{"formula": "α-cristobalite SiO2(101) with 4.9 single silanols per nm²", "case": "O atom (in CoHO2; bonded to O and Co; accepting an H bond from O) of the adsorbed product of the step O-Co(C5H5)* + H2O2 → O-Co(OOH)* + CpH (earlier: CoCp2 binds at O-H and loses Cp as CpH), coverage 0.61 per nm²", "xc": "PBEsol ΔSCF on r2SCAN+rVV10 geometries", "remark": "its lab check passed, but had no case like this; the product may have lower forms", "core-level O 1s binding energy (from the vacuum level of the adsorbate-free surface, calibrated to one measured line) [eV]": 537.93, "core-level O 1s binding-energy shift (relative to the substrate's own line) [eV]": -0.01}
{"formula": "OH-terminated m-HfO2(-111) (terminal OH: 2.3 nm⁻², bridging OH: 2.3 nm⁻²)", "case": "surface O atom (bonded to 3 Hf, and to Hf of the adsorbate; 1.3 Å below the adsorbate-free surface's top heavy atom) beside the adsorbed product of the step O-Hf(NMe2)3* + O → O-Hf(NMe2)2(NMeCH2)* + OH (earlier: Hf(NMe2)4 binds at O-H and loses NMe2 as HNMe2), adsorption density 0.76 nm⁻²", "xc": "PBEsol ΔSCF on r2SCAN+rVV10 geometries", "remark": "its lab check passed, but had no case like this; the product may have lower forms", "core-level O 1s binding energy (from the vacuum level of the adsorbate-free surface, calibrated to one measured line) [eV]": 535.22, "core-level O 1s binding-energy shift (relative to the substrate's own line) [eV]": -0.13}